DFT results

- SrEuAuSb [F-43m]: r2SCAN+rVV10 magnetic moment per atom 1.8 μB per atom
- Ni8Pt3Ga [Cm]: r²SCAN Ni-3d N(EF) per eV per Ni atom 0.94, Pt-5d N(EF) per eV per Pt atom 0.43, Ga-4s N(EF) per eV per Ga atom 0.058, Ga-4p N(EF) per eV per Ga atom 0.18
- MgAu14Sn [Amm2]: r²SCAN atomic volume 18 Å³ per atom
- Ba3Sr2Si2N6 [C2/c]: r2SCAN shifted to the HSE06 gap refractive index at 589 nm normal to the ab plane 2.38, a-axis refractive index at 589 nm 2.45, b-axis refractive index at 589 nm 2.45
- Sr2Pd3Bi5 [Cmc21]: r2SCAN+rVV10 formation energy -0.6 eV atom⁻¹
- InCrTaO6 [P42nm]: r2SCAN+U magnitude of the Cr spin magnetic moment with spin-orbit coupling 1.78 Bohr magnetons, total spin moment M_spin with spin–orbit coupling (SOC) 2.00 μB per formula unit
- AuF [I41/amd]: r²SCAN hull distance 164 meV atom⁻¹, E_coh 2.77 eV atom⁻¹, ρ_calc 9.27 g/cm^3, energy of formation including the spin-orbit interaction -0.600 eV atom⁻¹
- KBrCl3 [P1]: r2SCAN+rVV10 atomic volume 30 Å³ per atom
- Ca2NbPt3Si4 [P-4m2]: r²SCAN dip position in the reflection spectrum 660 nm, reflectivity at the dip wavelength 54 %
- Ta3RuRh2 [P4/mmm]: r²SCAN CIELAB lightness 79, redness (a*) -1, CIELAB b* (+ yellow, − blue) -1, metric chroma C*ab 1
- Mg5Zn4 [P63/mcm]: r²SCAN Zn-3d N(EF) per eV per Zn atom 0.005
- BaCr4S7 [P21/c]: r²SCAN average Bader volume per Ba atom 26.7 Å^3, average Bader volume per Cr atom 9.5 Å^3, average Bader volume per S atom 23.7 Å^3
- Co4MnS8 [C2/m]: r²SCAN formation energy -0.5 eV atom⁻¹
- SrYInCl6 [P-31c]: r2SCAN+rVV10 electron occupation of the 4d subshell per yttrium atom 1.6, electron occupation of the 5s subshell per indium atom 2.0, occupied In 5s band centre relative to the VBM -1.81 eV, electron occupation of the 5p subshell per indium atom 0.7, electron occupation of the 3p subshell per chlorine atom 5.6, occupied Cl 3p band centre relative to the VBM -2.72 eV
- YScS3 [Pnma]: r²SCAN hole mass along the a-axis 0.40 m0, c-axis hole effective mass 0.78 m0, hole eff. mass (b direction) 0.84 m0
- Li2ScSbO [P4/mmm]: HSE theoretical Eg (with SOC) 0.00 eV